We ran HSE06@PBE on Ge₂As₂Te₅ (space group No. 164) (+0.75% uniaxial strain along [11-20]) (remark: doubtful: the k-points may have missed a band edge, or a crossing of bands) and found that its calculated band gap is 0.51 eV. We ran HSE06@PBE on Pb₂SbNbO₆ (space group No. 38) (-1.2% biaxial strain in the (001) plane) and found that its calculated band gap is 0.45 eV.